DFT results

Task: estimate the r2SCAN meta-GGA result for Ti5V3N2 (I4/mmm, tetragonal) (remark: doubtful: the cell and its end members may not have kept one structure).
Answer: energy of mixing from Ti4N and V4N in the Pm-3m structure -28.42 meV/atom